Q: What does r2SCAN on HSE06 geometries give for Ge<sub>In</sub>–N<sub>O</sub> in bixbyite indium(III) oxide (charge +1, spin 1/2, on the In site with 6 O at a mean 2.18 Å, about C1 symmetry, nucleus: In with 5 O at 2.13 to 2.32 Å and 1 N at 2.25 Å, 2.25 Å from the atom with the most spin) (remark: this charge is never the stable one; the isotropic part lacks core polarization)?
A: The ¹¹⁵In isotropic hyperfine constant is -147 MHz and the anisotropic ¹¹⁵In hyperfine interaction constant b (A∥ = a + 2b) is -3.62 MHz.

Q: What does DD-PBE0 on HSE06 geometries give for Zn on In's site in InGaZnO4 [P2/m] (Ga and Zn ordered in rows, charge +1, spin 1, on the In site with 6 O at a mean 2.19 Å, about Cs symmetry, nucleus: In with 6 O at 2.16 to 2.23 Å, 3.86 Å from the atom with the most spin, mean of 2 alike) (remark: the isotropic part lacks core polarization)?
A: The ¹¹⁵In isotropic hyperfine constant is -25.8 MHz and the anisotropic ¹¹⁵In hyperfine interaction constant b (A∥ = a + 2b) is -0.28 MHz.